Task: estimate the RPBE//rev-vdW-DF2 result for the reaction AlH(CH3)* → AlH* + CH3* on Al/Ir-terminated IrAl(110) (remark: this method puts whole depositions too far uphill; a bond is so stretched that an adsorbate may be little more than its pieces).
Answer: reaction energy for separately adsorbed reactants and products 1.03 eV

Q: What does r2SCAN+rVV10//rev-vdW-DF2 give for the reaction Ru(C6H6)(chd)* + O* → Ru(chd)* + cyclo[CH(O)CHCHCHCHCH]* on Ru(0001) (chd: 1,3-cyclohexadiene) (remark: this method puts whole depositions too far uphill)?
A: The reaction energy for separately adsorbed reactants and products is -1.21 eV.

Q: What does PBE0-D3(BJ) on r2SCAN+rVV10 geometries give for the reaction Si-F + HCl → Si-Cl + HF of one molecule with one Si-F bond in fluorosilicate glass (SiOF) with 7% F (modelled as Si36F8O68) (at one 1.58 Å bond picked for a low transition state, with the attacked Si bonded to F at 1.58, O at 1.61, O at 1.61 and O at 1.61 Å, and the leaving F to 1 Si) (remark: the same calculation in r2SCAN+rVV10 missed its lab check on reaction energies; the glass is a bond-switching model)?
A: The ΔE$_{rxn}$ (vs. free molecule + empty glass, by-product removed to the gas phase, negative = favourable) is 0.36 eV.

Q: What does r2SCAN+rVV10//rev-vdW-DF2 give for the reaction AlH(CH$_3$)$_2$Cl* + Rh(PF$_3$)$_2$* → Rh(CH$_3$)(PF$_3$)$_2$* + AlH(CH$_3$)Cl* on the Al/Rh-terminated RhAl(110) surface (remark: this method puts whole depositions too far uphill; a bond is so stretched that an adsorbate may be little more than its pieces)?
A: The reaction energy for separately adsorbed reactants and products is 0.47 eV.

Task: estimate the r2SCAN+rVV10//rev-vdW-DF2 result for CHCCH* dissociation to CHC* + CH* on CoSi$_2$(111)-Si (remark: not checked against measurements).
Answer: reaction energy for separately adsorbed reactants and products 0.89 eV

Task: estimate the optB88-vdW//rev-vdW-DF2 result for the reaction CoCp2* → Co(cyclo[CCHCHCHCH])(Cp)* + H* on Co/Si-terminated CoSi(100) (remark: this method puts whole depositions too far uphill).
Answer: reaction energy for separately adsorbed reactants and products -1.04 eV

Task: estimate the rev-vdW-DF2//r2SCAN+rVV10 result for the reaction [C4H9S]* + MoCl5 → Cl* + [C4H9S]MoCl4 at a full inhibitor layer of butanethiol (bound by BuSH → C4H9S* + H*; 0.7 per nm²) on dried a-SiO$_2$ substrate with strained Si exposed at the surface and free OH at 1.4 groups/nm² (1.45 nm² supercell) (remark: not checked against measurements; one patch of a glass that a learned potential made; the slab has a lower form).
Answer: ΔE$_{rxn}$ (separated reactants → adsorbed products) -0.93 eV and ΔE$_r$ for non-interacting reactants going to non-interacting products -0.35 eV

Task: estimate the r2SCAN+rVV10 result for the reaction Ta-N + HF → Ta-F + H-N of one molecule with one Ta-N bond in amorphous phase of Ta$_3$N$_5$ (for one 2.11 Å Ta–N bond chosen for its low-energy transition state, attacked Ta coordinated by 7 N, leaving N by 3 Ta, Ta–N–Ta angles 91° and 138° to that bond) (remark: this method missed its lab check on reaction energies; a learned potential made the glass; other bonds change too; the search is unsure in glasses with a metal; the molecule splits at another bond first; the attacked bond doesn't fully break).
Answer: ΔE$_{rxn}$ (vs. free molecule + empty glass, negative = favourable) -0.93 eV

Task: estimate the rev-vdW-DF2 result for the reaction CH3NCH* → CH3* + HCN* on Si/Ti-terminated Ti5Si3(0001) (remark: not checked against measurements; the program warned about an electronic state).
Answer: reaction energy for separately adsorbed reactants and products -1.77 eV

Task: estimate the HSE06-D3(BJ)//r2SCAN+rVV10 with a CCSD(T) cluster correction result for the etch step (*N)2(*NH)SiCl + H2O(g) → (*N)2SiCl(OH)···*NH2 (H2O adding across the Si-N back bond (to *NH)) on (0001) face of beta-Si$_3$N$_4$ carrying 6.0 NH$_2$ and 6.0 NH groups per square nanometer (1.50 nm² surface cell) (remark: not checked against measurements; other bonds change too; the product isn't quite the equation's).
Answer: energy change on forming the product from the separated reactants -0.94 eV

Task: estimate the optB88-vdW//rev-vdW-DF2 result for I loss from SiIOCH(CH$_2$N(CH$_3$)$_2$)(CH$_3$)* to give SiOCH(CH$_2$N(CH$_3$)$_2$)(CH$_3$)* + I* on the Ni-terminated (100) facet of δ-Ni$_2$Si (axis order b < a < c) (remark: not checked against measurements).
Answer: reaction energy for separately adsorbed reactants and products -0.39 eV

Task: estimate the RPBE//rev-vdW-DF2 result for *Rh(CH$_2$CHCH$_2$)(CO)$_2$ + *O → *Rh(CH$_2$CHCH)(CO)$_2$ + *OH on Rh(211) (remark: this method puts whole depositions too far uphill).
Answer: reaction energy for separately adsorbed reactants and products -0.19 eV

Q: What does rev-vdW-DF2//r2SCAN+rVV10 give for the reaction O-H* + SiMe2(NMe2)2 → O-SiMe2(NMe2)* + HNMe2 (SiMe2(NMe2)2 = bis(dimethylamino)dimethylsilane) on disordered RuO2 layer on Ru(0001), with 3.8 OH per nm² (a model of ruthenium's native oxide) (1.57 nm² cell) (remark: not checked against measurements; its electronic state is in doubt; one patch of a glass that a learned potential made)?
A: The ΔE$_r$ for non-interacting reactants going to non-interacting products is -1.17 eV.

Task: estimate the r2SCAN on r2SCAN+rVV10 geometries result for the reaction Si-H + H2O → Si-OH + H2 of one molecule with one Si-H bond in Si$_{46}$N$_{32}$C$_{26}$H$_{28}$ model of a-SiCN:H at 21 at% H (minimum encountered when sampling such bonds) (remark: the same calculation in r2SCAN+rVV10 missed its lab check on reaction energies; the glass is a bond-switching model; this glass's gap and easiest reactions may be those of defects).
Answer: ΔE$_{rxn}$ (vs. free molecule + empty glass, by-product removed to the gas phase, negative = favourable) -1.26 eV

Q: What does rev-vdW-DF2 give for the decomposition of *CHC to *CH and *C over PtSi(011) with Si termination (axis convention b < a < c) (remark: not checked against measurements; the surface itself rearranges)?
A: The reaction energy for separately adsorbed reactants and products is 1.91 eV.

Q: What does optB88-vdW//rev-vdW-DF2 give for the reaction C2H6* → C2H5* + H* on Ir(111) (remark: not checked against measurements)?
A: The reaction energy for separately adsorbed reactants and products is -0.11 eV.